Calculations on nitrogen at the tellurium position (N_{Te}) in α-bismuth(III) telluride (Wyckoff position 6c, coordinated by 3 Bi and 2 Te at 3.36 Å on average) with HSE yield a r_min(N–Bi), charge state q = -1 of 2.23 Å and a Δr(N) from the lattice site, q = -1 of 0.97 Å.